First-principles data

Q: What does DD-RSH-CAM give for Pt_i in ferroelectric orthorhombic ZrO2 (remark: this charge state isn't settled)?
A: The Pt–O nearest-neighbour bond length for charge +5 is 1.95 angstrom, the Pt–O nearest-neighbour bond length for charge +4 is 1.96 angstrom, the Pt–O nearest-neighbour bond length for charge +2 is 1.95 angstrom, the Pt–O nearest-neighbour bond length for charge 0 is 1.97 angstrom and the Pt–Zr nearest-neighbour bond length for charge -4 is 2.42 angstrom.

Q: What does r²SCAN give for Pt_i in ZnInGaO4 (R3m)?
A: The Pt–O nearest-neighbour bond length for charge +4 is 2.04 angstrom and the Pt–O nearest-neighbour bond length for charge +2 is 2.01 angstrom.